amorphous InGaZnO4 of low density (5.24 g/cm³), O atom (bonded to 1 Ga and 2 Zn at 1.80 to 1.95 Å), defect-free, quenched sample 3 by HSE06 on r2SCAN geometries (remark: such values missed their lab check; a learned potential made the glass; the sign means little, as η is near 1) => quadrupole coupling C_Q of ¹⁷O -3.78 MHz